First-principles data

Rb2CuCl3F (Amm2, #38)
functional: r2SCAN+rVV10
mh* along b: 2.2 m_0
hole effective mass along [001]: 11 m_0

NbSeBr3 (P2/c, #13)
functional: r2SCAN+rVV10 shifted to the HSE06 gap
refractive index for 589 nm light polarised parallel to the b-axis: 2.47
refractive index at 589 nm in a direction 40° from the a axis: 2.61
refractive index n for 589 nm light polarised at 31° to the c axis: 3.12

Li2SrPbCl6 (R3, #146)
functional: r2SCAN+rVV10 shifted to the HSE06 gap
lowest photon energy with direct absorption coefficient α_dir ≥ 1 μm⁻¹: 4.91 eV
calculated E_onset − Eg: 0.01 eV
lowest photon energy with direct absorption coefficient α_dir ≥ 10 μm⁻¹: 5.43 eV
direct optical absorption coefficient α at λ = 589 nm: 0.00 per μm
ideal solar cell efficiency for a 0.5 μm thick absorber with direct absorption only: 0.0 %

SrPt3Al5 (Cmcm, #63)
functional: r2SCAN
Bader volume averaged over Sr sites: 19.6 Å³
Bader volume averaged over Pt sites: 37.1 Å³
Bader volume averaged over Al sites: 7.5 Å³

Rb2LiRhBr6 (P-3m1, #164)
functional: r2SCAN+rVV10
energy above hull (E_hull): 6 meV atom⁻¹
energy of cohesion: 3.20 eV per atom
density ρ: 4.39 g/cc

Ti2V3C4 (C2/m)
functional: r2SCAN
reflectance at 450 nm: 45 %
reflectance at 550 nm: 48 %
reflectance at 633 nm: 51 %
reflectance at 650 nm: 51 %

MgNi2O4 (I41/amd)
functional: r2SCAN+U shifted to the HSE06 gap
calculated E_onset − Eg: 0.38 eV
lowest photon energy with direct absorption coefficient α_dir ≥ 10 μm⁻¹: 2.31 eV
direct optical absorption coefficient α at λ = 589 nm: 0.00 per μm
ideal solar cell efficiency for a 0.5 μm thick absorber with direct absorption only: 14.6 %

Ba3OSe2 (C2/c, #15)
functional: r2SCAN+rVV10
per-atom electron population of the occupied Ba(5p) states: 5.9
VBM-referenced center of mass of the occupied Ba 5p partial DOS: -11.60 eV
per-atom electron population of the occupied O(2p) states: 5.4
VBM-referenced center of mass of the occupied O 2p partial DOS: -1.21 eV
per-atom electron population of the occupied Se(4p) states: 5.4
VBM-referenced center of mass of the occupied Se 4p partial DOS: -0.72 eV

ZrAu2Al2 (P4/nmm, #129)
functional: r2SCAN
Bader volume averaged over Zr sites: 16.6 Å³
Bader volume averaged over Au sites: 29.8 Å³
Bader volume averaged over Al sites: 7.3 Å³

ordered GeTe0.5Se0.5 (Pmc21, #26)
functional: r2SCAN+rVV10
effective mass of electrons: 0.27 m_0

CaMgAuGa (Amm2, #38)
functional: r2SCAN
reflectance at 450 nm: 61 %
reflectance at 550 nm: 55 %
reflectance at 633 nm: 52 %
reflectance at 650 nm: 53 %

C12H28N6NiO6 (P-1)
functional: r2SCAN+rVV10
per-atom electron population of the occupied C(2p) states: 2.8
VBM-referenced center of mass of the occupied C 2p partial DOS: -6.69 eV
per-atom electron population of the occupied O(2p) states: 4.4
VBM-referenced center of mass of the occupied O 2p partial DOS: -4.74 eV

Sc2RhSn (P4/mmm, #123)
functional: r2SCAN
ε2^inter(3 eV): 14
ε2^inter(5 eV): 11

LiTaIrAl (F-43m)
functional: r2SCAN
effective mass of electrons: 0.36 m_0

BaCd2P2 (P-3m1, #164)
functional: r2SCAN+rVV10
Bader volume averaged over Ba sites: 26.6 Å³
Bader volume averaged over Cd sites: 21.2 Å³
Bader volume averaged over P sites: 28.9 Å³

La3AsS2 (Immm, #71)
functional: r2SCAN+rVV10
wavelength at the reflectance minimum: 660 nm
reflectance at the dip: 7 %